thermal atomic layer deposition of NiSi2 from Ni(CO)4 followed by SiH3Cl on the Si-terminated NiSi2(111) surface, doses: 10 Pa for 2 s then 100 Pa for 10 s, with 5 s purges by a mean-field microkinetic model on optB88-vdW//rev-vdW-DF2 (worse than guessing on published processes) (remark: this model missed its lab check; growth from the precursor alone may be false; the model has no sink for the precursor's carbon, so any that stays limits growth; some by-products' volatility is assumed; saturation is unsure, as dense layers rebuild the surface; no growth of NiSi2, with solid SiO2 favoured; that may be false, as this functional puts deposition too far uphill; not yet steady) -> net Ni loading per cycle at T = 100 °C 0.00 atoms/nm², net Si loading per cycle at T = 100 °C 0.0091 atoms/nm²
thermal ALD, film: NiSi, starting surface: NiSi(111), mixed Ni/Si termination, pulse sequence: Ni(CH2CHCH2)2, Si2H6, doses: 10 Pa for 2 s then 100 Pa for 10 s, with 5 s purges by a mean-field microkinetic model on r2SCAN+rVV10//rev-vdW-DF2 (worse than guessing on published processes) (remark: this model missed its lab check; growth from the precursor alone may be false; the model has no sink for the precursor's carbon, so any that stays limits growth; self-limited growth, off the film's composition, with solid C favoured) -> net Ni loading per cycle at T = 300 °C 3.3 atoms/nm², net Si loading per cycle at T = 300 °C 6.6 atoms/nm²